Calculated properties

With PBEsol, we obtain for VSn₂MoO₈ (Imm2, No. 44) a total magnetic moment per atom of 0.25 Bohr magnetons per atom.

Calculations on the (11-20) surface of CoFe (R-3m) (6.3 Å film) with LDA yield a total magnetic moment per atom of 2.16 Bohr magnetons per atom.

Calculations on the (001) surface of RhCo (C2/m) (11.8 Å film) with r2SCAN yield a total magnetic moment per atom of 1.41 Bohr magnetons per atom.

With r2SCAN, we obtain for the (010) surface of Li2CoTiO4 (C2/m) (5.9 Å film) a total magnetic moment per atom of 0.38 Bohr magnetons per atom.